Computed values

crystal, system, functional, WBI of the Hf–O bond to the leaving group, IAO charge on the central Hf atom [e], IAO charge q(O) of the leaving atom [e], Hf-F Wiberg bond order (forming bond)
first transition state encountered when aqueous F⁻ breaks the Hf-O bond of Hf(OH)3-OHf(OH)3 (a cluster representing HfO2), "6 further explicit waters, etchant at 1 mol/L, a path on which the metal first binds the new group; at this point: Hf-F forms", ωB97M-V/SMD//B3LYP-D4, 0.42, 1.70, -0.82, 0.11